{"compound": "Rh(211) surface under thermal ALD of Rh with [RhCl(PF3)2]2 and B2H6 supplied in turn", "system": "doses: 10 Pa for 2 s then 100 Pa for 10 s, with 5 s purges", "method": "a mean-field microkinetic model on optB88-vdW//rev-vdW-DF2 (worse than guessing on published processes)", "remark": "this model missed its lab check; every site acts as a step edge in the model; saturation is unsure, as dense layers rebuild the surface; unlimited, CVD-like growth from an endless supply of gas, with solid Rh2P favoured", "net Rh growth per cycle (400 °C) [atoms/nm²]": 66}